Calculated properties

BiSb5Se3Te6 (space group P1), Cd_Sb (site 5 of 5), 1/10 substitution by LDA → substitution energy E_sub 0.03 eV
MgCd2Se3 (space group P21), Cu substituting for Mg, 1 in 4 by SevenNet-0 (machine-learned potential) → substitution energy E_sub 2.43 eV
Ge3Si (space group P-6m2), As substituting for Ge (site 1 of 3), 1 in 24 by PBEsol → substitution energy E_sub 0.31 eV
VZrN2 (space group P-3m1), Ti_Zr, biaxially strained by -4.5% in the ordered crystal's own (0001) plane, 1 out of 9 by PET-MAD-S 1.6 (machine-learned potential) → substitution energy E_sub -1.07 eV
In4Sb3As (space group P3m1), Sn_In (site 4 of 4), 1/16 substitution by PBEsol → substitution energy E_sub 0.57 eV
Zn3MgS3Te (space group P3m1), P_Te, 1/4 substitution by LDA (remark: doubtful: it includes the strain energy of another functional's geometry) → substitution energy E_sub 0.05 eV
Sb2SSeTe (space group R3m), Br substituting for S, under -1.5% of biaxial strain in the (0001) plane, 1 in 7 by PET-OMat-S (machine-learned potential) (remark: doubtful: it includes the strain energy of another functional's geometry) → substitution energy E_sub -0.18 eV
TiSi3C4 (space group P3m1), P_C (site 4 of 4), 1/16 substitution by vdW-DF-cx (remark: doubtful: it includes the strain energy of another functional's geometry) → substitution energy E_sub 0.67 eV
Ni6FeMn (space group Fm-3m), Ti_Mn, 1/4 substitution by PBEsol → substitution energy E_sub -1.22 eV
Al3Ga2InAs6 (space group Pm), Si_Ga (site 1 of 2), 1/4 substitution by RPBE+D3 (remark: doubtful: it includes the strain energy of another functional's geometry) → substitution energy E_sub 1.37 eV
Ga2NP (space group P3m1), Te_P, 1/9 substitution by r²SCAN+SOC (remark: doubtful: it includes the strain energy of another functional's geometry) → substitution energy E_sub 1.78 eV
carbon (space group Ia-3), B_C, 1/32 substitution by SCAN (remark: doubtful: it includes the strain energy of another functional's geometry) → substitution energy E_sub 1.54 eV